An O atom (bonded to 2 Ga and 1 Zn; 3.07 Å from the defect) at interstitial H (charge -1; as a hydroxyl; nearest metals Zn at 2.3 Å, Ga at 2.3 Å, In at 2.5 Å, Ga at 2.8 Å and Ga at 3.0 Å) in amorphous In-Ga-Zn oxide (In:Ga:Zn = 1:4:1) was studied in LAK on r2SCAN geometries (remark: such values missed their lab check; a learned potential made the glass; metals trap two of the electrons, and in HSE06 such forms are almost never as stable as charge +1), where its quadrupole coupling C_Q of ¹⁷O equals 5.82 MHz.
Within DFT-r2SCAN, an O atom (bonded to 1 In, 1 Ga and 2 Zn; 2.75 Å from the defect) at an O vacancy with one H 2.7 Å away (charge -1; as H on metal; the missing O was bonded to 2 In and 1 Ga; the metals nearest to the vacant site are In at 1.5 Å, Ga at 1.7 Å, In at 2.9 Å, Zn at 3.2 Å and In at 3.3 Å) in a-InGaZnO (In:Ga:Zn = 3:1:1) (remark: such values missed their lab check; a learned potential made the glass; metals trap two of the electrons, and in HSE06 such forms are almost never as stable as charge +1; includes a lasting rearrangement of the glass) is found to have a quadrupole coupling C_Q of ¹⁷O of 3.14 MHz and a field-gradient asymmetry η of 0.69.
An O atom (bonded to 1 In and 2 Zn; 2.73 Å from the defect) at interstitial H (charge -1; as a hydroxyl; nearest metals Zn at 2.5 Å, Zn at 2.6 Å, Ga at 2.7 Å, In at 2.7 Å and In at 2.8 Å) in a-InGaZnO (In:Ga:Zn = 5:1:6) was studied in LAK on r2SCAN geometries (remark: such values missed their lab check; a learned potential made the glass; it may ionize in a larger cell; metals trap two of the electrons, and in HSE06 such forms are almost never as stable as charge +1; includes a lasting rearrangement of the glass), where its quadrupole coupling C_Q of ¹⁷O equals 4.05 MHz.
Within LAK on r2SCAN geometries, an O atom (bonded to 4 In; 2.87 Å from the defect) at interstitial H (charge +1; as a hydroxyl; nearest metals In at 2.6 Å, In at 2.6 Å, In at 2.6 Å, In at 2.8 Å and In at 3.2 Å) in amorphous oxide of In and Ga in the atomic ratio 3:1 (remark: such values missed their lab check; a learned potential made the glass; includes a lasting rearrangement of the glass) is found to have a quadrupole coupling C_Q of ¹⁷O of -2.67 MHz.
An O atom (bonded to 2 Ga and 1 Zn; 3.37 Å from the defect) at an O vacancy holding one H (charge -1; as H on metal; the missing O was bonded to 2 Ga and 1 Zn; nearest metals Ga at 1.4 Å, Ga at 2.1 Å, Zn at 2.6 Å, Ga at 2.9 Å and Ga at 3.1 Å) in a-InGaZnO (In:Ga:Zn = 1:2:1) was studied in HSE06 on r2SCAN geometries (remark: such values missed their lab check; a learned potential made the glass; it may ionize in a larger cell; metals trap two of the electrons, and in HSE06 such forms are almost never as stable as charge +1), where its quadrupole coupling C_Q of ¹⁷O equals 5.75 MHz.
An O atom (bonded to 2 In and 2 Ga; 3.35 Å from the defect) at an O vacancy holding one H (charge +1; as H on metal; the missing O was bonded to 4 In; nearest metals In at 2.2 Å, In at 2.2 Å, In at 2.4 Å, In at 2.6 Å and In at 3.6 Å) in amorphous In-Ga oxide (In:Ga = 2:1) was studied in LAK on r2SCAN geometries (remark: such values missed their lab check; a learned potential made the glass; the sign means little, as η is near 1), where its quadrupole coupling C_Q of ¹⁷O equals 2.94 MHz.
An O atom (bonded to 2 In and 2 Zn at 2.00 to 2.21 Å) in amorphous oxide of In and Zn in the atomic ratio 1:1 (pristine structure from quench run 7) was studied in LAK on r2SCAN geometries (remark: such values missed their lab check; a learned potential made the glass), where its quadrupole coupling C_Q of ¹⁷O equals 3.52 MHz.
An O atom (bonded to 1 In and 3 Zn at 1.90 to 2.07 Å) in amorphous In-Ga-Zn oxide (In:Ga:Zn = 1:3:6) (defect-free, quenched sample 7) was studied in LAK on r2SCAN geometries (remark: such values missed their lab check; a learned potential made the glass), where its quadrupole coupling C_Q of ¹⁷O equals -1.19 MHz.
Within LAK on r2SCAN geometries, an O atom (bonded to 3 In; 2.82 Å from the defect) at an O vacancy holding one H (charge -1; as H on metal; the missing O was bonded to 4 In; nearest metals In at 1.9 Å, In at 2.1 Å, In at 2.4 Å, In at 2.9 Å and Ga at 3.5 Å) in a-InGaZnO (In:Ga:Zn = 3:2:1) (remark: such values missed their lab check; a learned potential made the glass; it may ionize in a larger cell; metals trap two of the electrons, and in HSE06 such forms are almost never as stable as charge +1) is found to have a quadrupole coupling C_Q of ¹⁷O of 3.91 MHz.
An O atom (bonded to 3 Ga; 2.91 Å from the defect) at an O vacancy holding one H (charge -1; as H on metal; the missing O was bonded to 3 Ga; nearest metals Ga at 1.5 Å, Ga at 1.5 Å, Ga at 1.8 Å, Ga at 3.3 Å and Ga at 3.5 Å) in amorphous oxide of Ga and Zn in the atomic ratio 5:1 was studied in HSE06 on r2SCAN geometries (remark: such values missed their lab check; a learned potential made the glass; metals trap two of the electrons), where its quadrupole coupling C_Q of ¹⁷O equals 6.72 MHz.
Within LAK on r2SCAN geometries, an O atom (neighbours In at 2.09 Å (which has 6 O), In at 2.09 Å (6 O), In at 2.11 Å (5 O); 3.87 Å from the defect) at an O vacancy holding one H (charge -1; as H on metal; the missing O was bonded to 3 In; nearest metals In at 1.7 Å, In at 1.9 Å, In at 2.2 Å, In at 3.3 Å and In at 3.7 Å) in amorphous In2O3 (remark: such values missed their lab check; a learned potential made the glass; the structure isn't a minimum in HSE06; it may ionize in a larger cell; metals trap two of the electrons, and in HSE06 such forms are almost never as stable as charge +1; the sign means little, as η is near 1) is found to have a quadrupole coupling C_Q of ¹⁷O of -1.44 MHz and a field-gradient asymmetry η of 0.94.
Within LAK on r2SCAN geometries, an O atom (bonded to 3 In and 1 Zn; 3.42 Å from the defect) at an O vacancy (charge +2; the missing O was bonded to 2 In and 1 Ga; nearest metals Ga at 2.0 Å, In at 2.2 Å, In at 2.5 Å, Ga at 3.3 Å and Zn at 3.6 Å) in a-InGaZnO (In:Ga:Zn = 2:1:2) (remark: such values missed their lab check; a learned potential made the glass; includes a lasting rearrangement of the glass) is found to have a quadrupole coupling C_Q of ¹⁷O of 1.20 MHz.
Within LAK on r2SCAN geometries, an O atom (bonded to 2 In and 1 Zn; 2.85 Å from the defect) at an O vacancy (charge +2; the missing O was bonded to 4 In; nearest metals In at 2.0 Å, In at 2.5 Å, In at 2.9 Å, In at 3.0 Å and Zn at 3.2 Å) in amorphous oxide of In and Zn in the atomic ratio 5:1 (remark: such values missed their lab check; a learned potential made the glass; includes a lasting rearrangement of the glass) is found to have a quadrupole coupling C_Q of ¹⁷O of 4.54 MHz.
Within r2SCAN with semicore states, an O atom (bonded to 2 Ga and 1 Zn at 1.87 to 1.98 Å) in amorphous In-Ga-Zn oxide (In:Ga:Zn = 2:3:1) (defect-free, quenched sample 7) (remark: such values missed their lab check; a learned potential made the glass) is found to have a quadrupole coupling C_Q of ¹⁷O of 5.80 MHz.
An O atom (bonded to 3 Ga at 1.86 to 1.95 Å) in amorphous oxide of In and Ga in the atomic ratio 1:2 (pristine structure from quench run 6) was studied in r2SCAN with semicore states (remark: such values missed their lab check; a learned potential made the glass), where its quadrupole coupling C_Q of ¹⁷O equals 5.91 MHz.
An O atom (bonded to 1 In and 2 Ga; 2.38 Å from the defect) at an O vacancy holding one H (charge +1; as H on metal; the missing O was bonded to 4 Ga; nearest metals Ga at 1.9 Å, Ga at 2.1 Å, Ga at 2.5 Å, Ga at 2.7 Å and Ga at 3.0 Å) in amorphous oxide of In and Ga in the atomic ratio 1:5 was studied in HSE06 on r2SCAN geometries (remark: such values missed their lab check; a learned potential made the glass; the structure isn't a minimum in HSE06; includes a lasting rearrangement of the glass), where its quadrupole coupling C_Q of ¹⁷O equals 4.54 MHz.
An O atom (bonded to 4 In; 3.20 Å from the defect) at interstitial H (charge -1; as a hydroxyl; nearest metals In at 2.5 Å, In at 2.6 Å, In at 2.6 Å, Ga at 2.7 Å and Zn at 3.0 Å) in a-InGaZnO (In:Ga:Zn = 5:1:3) was studied in DFT-r2SCAN (remark: such values missed their lab check; a learned potential made the glass; it may ionize in a larger cell; metals trap two of the electrons, and in HSE06 such forms are almost never as stable as charge +1), where its quadrupole coupling C_Q of ¹⁷O equals 1.61 MHz and its field-gradient asymmetry η equals 0.49.
Within HSE06 on r2SCAN geometries, an O atom (bonded to 1 In and 3 Zn; 2.78 Å from the defect) at interstitial H (charge -1; as H on metal; nearest metals Zn at 1.7 Å, In at 1.9 Å, Zn at 2.8 Å, Zn at 3.0 Å and Zn at 3.4 Å) in amorphous oxide of In and Zn in the atomic ratio 2:1 (remark: such values missed their lab check; a learned potential made the glass; usually not the lowest form at this charge; includes a lasting rearrangement of the glass; the sign means little, as η is near 1) is found to have a quadrupole coupling C_Q of ¹⁷O of 1.85 MHz.
An O atom (bonded to 1 In, 1 Ga and 1 Zn; to 2 In and 1 Ga without the defect; 2.85 Å from the defect) at interstitial H (charge -1; as a hydroxyl; nearest metals Ga at 2.5 Å, In at 2.7 Å, In at 2.9 Å, In at 2.9 Å and In at 2.9 Å) in amorphous In-Ga-Zn oxide (In:Ga:Zn = 10:1:1) was studied in DFT-r2SCAN (remark: such values missed their lab check; a learned potential made the glass; metals trap two of the electrons, and in HSE06 such forms are almost never as stable as charge +1), where its quadrupole coupling C_Q of ¹⁷O equals -4.62 MHz and its field-gradient asymmetry η equals 0.51.
Within LAK on r2SCAN geometries, an O atom (bonded to 4 Zn; 3.42 Å from the defect) at interstitial H (charge -1; as a hydroxyl; nearest metals Zn at 2.2 Å, Zn at 2.3 Å, Zn at 2.4 Å, Zn at 2.4 Å and Zn at 2.5 Å) in amorphous oxide of In and Zn in the atomic ratio 1:5 (remark: such values missed their lab check; a learned potential made the glass; metals trap two of the electrons, and in HSE06 such forms are almost never as stable as charge +1; includes a lasting rearrangement of the glass) is found to have a quadrupole coupling C_Q of ¹⁷O of 2.15 MHz.
An O atom (bonded to 3 Zn at 1.87 to 1.90 Å) in amorphous oxide of Ga and Zn in the atomic ratio 1:5 (pristine structure from quench run 3) was studied in LAK on r2SCAN geometries (remark: such values missed their lab check; a learned potential made the glass), where its quadrupole coupling C_Q of ¹⁷O equals 2.43 MHz.
An O atom (bonded to 3 Ga; 3.68 Å from the defect) at an O vacancy holding one H (charge -1; as H on metal; the missing O was bonded to 3 Ga; nearest metals Ga at 1.4 Å, Ga at 1.5 Å, Ga at 2.6 Å, Ga at 2.8 Å and Ga at 3.4 Å) in non-crystalline Ga$_{2}$O$_{3}$ was studied in HSE06 on r2SCAN geometries (remark: such values missed their lab check; a learned potential made the glass; the structure isn't a minimum in HSE06; metals trap two of the electrons), where its quadrupole coupling C_Q of ¹⁷O equals 4.25 MHz.
An O atom (bonded to 3 Ga; 2.98 Å from the defect) at an O vacancy (charge +2; the missing O was bonded to 3 Ga; nearest metals Ga at 2.0 Å, Ga at 2.5 Å, Ga at 3.1 Å, Ga at 3.5 Å and Ga at 3.5 Å) in amorphous oxide of Ga and Zn in the atomic ratio 2:1 was studied in LAK on r2SCAN geometries (remark: such values missed their lab check; a learned potential made the glass), where its quadrupole coupling C_Q of ¹⁷O equals 6.67 MHz.
Within HSE06 on r2SCAN geometries, an O atom (bonded to 3 In and 1 Ga; 3.27 Å from the defect) at an O vacancy (charge 0; the missing O was bonded to 3 In and 1 Zn; nearest metals In at 1.9 Å, In at 2.2 Å, Zn at 2.5 Å, In at 2.6 Å and Ga at 3.2 Å) in a-InGaZnO (In:Ga:Zn = 4:1:1) (remark: such values missed their lab check; a learned potential made the glass; the sign means little, as η is near 1) is found to have a quadrupole coupling C_Q of ¹⁷O of 2.20 MHz.